{"formula": "cubic Sc2NiPt", "sg": "Fm-3m", "case": "double counting: fixed, kelvin: 600", "xc": "r²SCAN+DMFT at 600 K with a fixed double counting, paramagnetic", "band gap of the paramagnetic state from DMFT [eV]": 0.0, "ratio of the DMFT effective mass to the band mass": 1.10, "Sommerfeld constant per formula unit calculated within DMFT [mJ/(mol K²)]": 6.1, "largest persistent on-site moment along one axis in the paramagnetic DMFT solution [μ_B]": 0.07, "largest DMFT instantaneous on-site magnetic moment (z component) [μ_B]": 0.97}
{"formula": "trigonal Ba5Cr5O14", "sg": "P-3m1", "case": "double counting: fixed, kelvin: 600", "xc": "r²SCAN+DMFT at 600 K with a fixed double counting, paramagnetic", "band gap of the paramagnetic state from DMFT [eV]": 0.0, "largest persistent on-site moment along one axis in the paramagnetic DMFT solution [μ_B]": 2.72, "largest DMFT instantaneous on-site magnetic moment (z component) [μ_B]": 2.93}
{"formula": "monoclinic Ca2V3O8", "sg": "C2/m", "case": "double counting: following, kelvin: 600", "xc": "PBEsol+DMFT at 600 K, paramagnetic", "band gap of the paramagnetic state from DMFT [eV]": 0.5, "largest persistent on-site moment along one axis in the paramagnetic DMFT solution [μ_B]": 0.99, "largest DMFT instantaneous on-site magnetic moment (z component) [μ_B]": 1.56}